r2SCAN+SOC predicts that monoclinic WAs2 (C2/m) (+2.4% (010) biaxial strain, out-of-plane dimension fixed) has a N(E) within ~0.2 eV of E_F of 0.374 states/eV per atom.
HSEsol predicts that tetragonal Zn5Cu4 (I4/mmm) (at 8 GPa) has a N(E) within ~0.2 eV of E_F of 0.170 states/eV per atom.
r2SCAN gives cubic VRu2Si (Fm-3m) (remark: not the ground state) a N(E) within ~0.2 eV of E_F of 0.550 states/eV per atom, an average v_F of 2.123 10⁵ m/s, a spin polarization around the Fermi energy of 99.56 % and a largest on-site spin moment of 1.038 μB.
SCAN predicts that tetragonal SrMgPdGe2 (I-4m2) has a N(E) within ~0.2 eV of E_F of 0.323 states/eV per atom.
r2SCAN+D3(BJ) predicts that BaSrMg4 (F-43m) has a N(E) within ~0.2 eV of E_F of 0.847 states/eV per atom.
rMS-RPBEl predicts that monoclinic CdAu2Sn (Pm) has a N(E) within ~0.2 eV of E_F of 0.329 states/eV per atom and an average v_F of 9.352 10⁵ m/s.
PBEsol gives trigonal BaLa2Se3 (P-3m1) (shear strain of +1.2% between the [11-20] and [0001] directions) a N(E) within ~0.2 eV of E_F of 0.466 states/eV per atom, a strain energy E_s of 0.671 meV atom⁻¹ and a stress in shear of 0.614 GPa.
HSE12 predicts that cubic Cu2As (Fm-3m) (constrained to the Rh2As lattice) has a N(E) within ~0.2 eV of E_F of 0.280 states/eV per atom and an average v_F of 11.30 10⁵ m/s.
AM05 predicts that tetragonal LaCo2Ga2B (P4/mmm) has a N(E) within ~0.2 eV of E_F of 0.592 states/eV per atom, a spin polarization around the Fermi energy of 18.81 % and a largest on-site spin moment of 0.680 μB.
PBEsol predicts that hexagonal Mn3Ge (P6_3/mmc) (+0.8% (0001) biaxial strain) has a N(E) within ~0.2 eV of E_F of 1.273 states/eV per atom, a spin polarization around the Fermi energy of 50.68 %, a largest on-site spin moment of 1.482 μB, a strain energy E_s of 1.850 meV atom⁻¹ and an average in-plane normal stress (+ tensile, − compressive) of 3.413 GPa. Measurements on unstrained Mn3Ge (hexagonal, P63/mmc) find an ordered moment of 2 μB (for Mn, neutron diffraction).
PBEsol+D3(BJ) predicts that cubic Cu3AsSe4 (P-43m) (at 0.5 GPa) has a N(E) within ~0.2 eV of E_F of 0.358 states/eV per atom.
MS-PBEl predicts that Cr3Si-type Nb3Si (-0.5% uniaxial deformation along [110]) has a N(E) within ~0.2 eV of E_F of 1.293 states/eV per atom, a strain energy E_s of 0.281 meV atom⁻¹ and a stress along the uniaxial loading direction (positive for tension) of -0.963 GPa.
LDA predicts that hexagonal Ni2Ge (P6_3/mmc) has a N(E) within ~0.2 eV of E_F of 0.608 states/eV per atom.
r2SCAN gives trigonal CoCu2Ag2 (P3m1) (at 16 GPa) a N(E) within ~0.2 eV of E_F of 0.349 states/eV per atom, a spin polarization around the Fermi energy of -20.92 % and a largest on-site spin moment of 1.898 μB.
HSE06 predicts that tetragonal LaAgTe (P4/nmm) (+1.5% uniaxial deformation along [100]) has a N(E) within ~0.2 eV of E_F of 0.212 states/eV per atom, a strain energy E_s of 0.855 meV atom⁻¹ and a stress along the uniaxial loading direction (positive for tension) of 0.612 GPa.
vdW-DF predicts that tetragonal TiNi2Al3 (P4/mmm) has a N(E) within ~0.2 eV of E_F of 0.588 states/eV per atom.